First-principles data

Task: estimate the r²SCAN ΔSCF on r²SCAN+rVV10 geometries result for a surface Zr atom (bonded to 6 O, and to Cl of the adsorbate; 1.4 Å below the adsorbate-free surface's top heavy atom) beside intact adsorbed Cl2 on clean (-111) face of ZrO2 in the monoclinic phase (coverage 0.75 × 10¹⁴ cm⁻²) (remark: its lab check passed, but had no case like this; at best metastable, as a reacted form is lower; less sure for a transition metal in a compound).
Answer: ΔEB(Zr 3d5/2) relative to the substrate line 0.01 eV, Zr 3d5/2 core-level shift excluding final-state screening, relative to the same line of the substrate -0.04 eV and relaxation contribution to the Zr 3d5/2 chemical shift with respect to the substrate peak 0.05 eV